WTeSe(10-13) in P63mc, hexagonal | r2SCAN+rVV10 (remark: may be polar) | surface formation energy 0.9 J m-2
VN in P63mc, hexagonal | r2SCAN meta-GGA | density 5.11 g cm⁻³ | E_hull (compound itself excluded from the hull) 389 meV per atom | E_coh 5.70 eV atom⁻¹ | electronic density of states at the Fermi level N(EF) 0.45 per eV per atom [experimental value: VN (NaCl type, Fm-3m): cohesive energy = 6.24 eV per atom; VN (face-centred cubic, Fm-3m): density = 6.1 g/cm³]
Se2S in P21/c, monoclinic | HSE06 hybrid DFT | calculated band gap 2.3 eV
Sr2Te7O16 in P1, triclinic | r2SCAN meta-GGA | bulk modulus K 28 GPa
V4CrC4(001) in I4/m, tetragonal | r2SCAN meta-GGA | vacuum work function 4.3 eV
La2Si7C5N4F2 in Cmc21, orthorhombic | r2SCAN meta-GGA | elastic shear modulus 122 GPa | elastic modulus (E) 300 GPa
Zn3SiAs2Se2 in P-4m2, tetragonal | r2SCAN meta-GGA | E_form -0.5 eV atom⁻¹
Cu2Mg2Hg3CdGa2Te10 in C2, monoclinic | r2SCAN+rVV10 | volume per atom 31 Å³/atom
Mg3Te2I2 in Pmn21 | r2SCAN+rVV10 | density 3.86 g cm⁻³ | E_hull (compound itself excluded from the hull) 120 meV per atom | E_coh 2.90 eV atom⁻¹
Sn2Sb2Se5 in P-3m1, trigonal | r2SCAN meta-GGA | calculated band gap 0.4 eV
ScGaAlN3 in Cc, monoclinic | r2SCAN meta-GGA | elastic shear modulus 80 GPa | elastic modulus (E) 210 GPa
TaB12 in Fm-3m, cubic | r2SCAN meta-GGA | density 5.26 g cm⁻³ | E_hull (compound itself excluded from the hull) 186 meV per atom | E_coh 6.33 eV atom⁻¹ | electronic density of states at the Fermi level N(EF) 0.11 per eV per atom
MgHf2H6 in R-3m, rhombohedral | r2SCAN meta-GGA | E_form -0.5 eV atom⁻¹
YGeAsO6 in P312 | HSE06 hybrid DFT | calculated band gap 6.0 eV
WSi2 in C222, orthorhombic | r2SCAN meta-GGA | bulk modulus K 236 GPa [experimental value: WSi2 (I4/mmm): bulk modulus = 222 GPa]
HfAl4C4 in R-3m, temperature: 300 | Boltzmann equation in r2SCAN | Tr(κL)/3 at 300 K from DFT (r2SCAN) and the Boltzmann transport equation 19.51 W m⁻¹ K⁻¹ | lattice thermal conductivity along the least conductive direction at 300 K (r2SCAN) 8.56 W m⁻¹ K⁻¹ | lattice thermal conductivity anisotropy κ_max/κ_min at 300 K (r2SCAN) 2.9 | mean fractional phonon linewidth ⟨Γ/ω⟩ at T = 300 K from r²SCAN 1.0 % | off-diagonal share of the lattice thermal conductivity at 300 K from r2SCAN Boltzmann transport 1.46 %
AcBiO4 in Cmcm | HSE06 hybrid DFT | volume per atom 16 Å³/atom
SrHgSiS4 in Pnn2 | r2SCAN+rVV10, for one domain at 0 K | magnitude of the longitudinal piezoelectric coefficient d33 along c 2.6 pC/N
TaW5O18(NO2) in Cm, monoclinic | r2SCAN+U | volume per atom 14 Å³/atom
Mn2Si3(001) in P-4c2, tetragonal | r2SCAN meta-GGA | vacuum work function 3.8 eV
Cs2MgSnCl6 in Fm-3m | r2SCAN meta-GGA | E_form -1.9 eV atom⁻¹
Mg2AuGa8 in P4/mmm, (113) surface | r2SCAN meta-GGA | vacuum work function 4.1 eV
Be2VN3 in Cmc21, orthorhombic | HSEsol | E_form -1.1 eV atom⁻¹
Nb2N in I41/amd, tetragonal | DFT (PBEsol) | elastic shear modulus 115 GPa | elastic modulus (E) 298 GPa